Computed values

formula  space group  theory  remark  result
Gd2Pd5Ag  P4/mmm  DFT (r2SCAN)  -  largest atomic magnetic moment 7.04 μ_B; magnetisation μ<sub>0M</sub> 0.00 T; Fermi-level spin polarization magnitude 0.0 %
C<sub>2</sub>Fe<sub>3</sub>Mn<sub>4</sub>Zn  I4/mmm  DFT (r2SCAN)  -  largest atomic magnetic moment 3.14 μ_B; magnetisation μ<sub>0M</sub> 2.00 T; Fermi-level spin polarization magnitude 7 %; energy advantage of parallel spin alignment over the best alternative arrangement 39 meV per magnetic atom
B<sub>2</sub>GdIr  Pnma  DFT (r2SCAN)  the magnetic order is undecided  largest atomic magnetic moment 6.97 μ_B; magnetisation μ<sub>0M</sub> 1.60 T; Fermi-level spin polarization magnitude 26 %; energy advantage of parallel spin alignment over the best alternative arrangement 3 meV per magnetic atom
CoK<sub>2</sub>O<sub>3</sub>  Cmcm  r2SCAN+U  -  largest atomic magnetic moment 2.85 μ_B; magnetisation μ<sub>0M</sub> 0.00 T; energy advantage of parallel spin alignment over the best alternative arrangement -327.4 meV per magnetic atom
Zr3Fe4Ge4  I4/mmm  DFT (r2SCAN)  the magnetic order is undecided  largest atomic magnetic moment 2.76 μ_B; magnetisation μ<sub>0M</sub> 0.70 T; Fermi-level spin polarization magnitude 7 %; energy advantage of parallel spin alignment over the best alternative arrangement 3 meV per magnetic atom
YCo2Ni3Si3  Cmcm  DFT (r2SCAN)  -  largest atomic magnetic moment 1.21 μ_B; magnetisation μ<sub>0M</sub> 0.00 T; Fermi-level spin polarization magnitude 0.0 %; energy advantage of parallel spin alignment over the best alternative arrangement -52 meV per magnetic atom
AgCl<sub>6</sub>FeRb<sub>2</sub>  Fm-3m  PBE0  -  largest atomic magnetic moment 4.10 μ_B; magnetisation μ<sub>0M</sub> 0.00 T; energy advantage of parallel spin alignment over the best alternative arrangement -25 meV per magnetic atom
F<sub>5</sub>OV<sub>2</sub>  P1  r2SCAN+U  -  largest atomic magnetic moment 1.45 μ_B; magnetisation μ<sub>0M</sub> 0.35 T; energy advantage of parallel spin alignment over the best alternative arrangement 2 meV per magnetic atom
ClMoO  P2<sub>1</sub>/m  r2SCAN+rVV10  -  largest atomic magnetic moment 1.40 μ_B; magnetisation μ<sub>0M</sub> 0.00 T; energy advantage of parallel spin alignment over the best alternative arrangement -184 meV per magnetic atom
BaMnCuAs2  I-4m2  DFT (r2SCAN)  -  largest atomic magnetic moment 3.83 μ_B; magnetisation μ<sub>0M</sub> 0.42 T; Fermi-level spin polarization magnitude 100 %; energy advantage of parallel spin alignment over the best alternative arrangement 81.2 meV per magnetic atom
Cl<sub>8</sub>CrGa<sub>2</sub>Hg  P-1  r2SCAN+U  -  largest atomic magnetic moment 3.35 μ_B; magnetisation μ<sub>0M</sub> 0.00 T; energy advantage of parallel spin alignment over the best alternative arrangement -55 meV per magnetic atom
Br<sub>3</sub>Cr<sub>2</sub>Se  Cc  r2SCAN+rVV10  -  largest atomic magnetic moment 3.47 μ_B; magnetisation μ<sub>0M</sub> 0.00 T; energy advantage of parallel spin alignment over the best alternative arrangement -1.3 meV per magnetic atom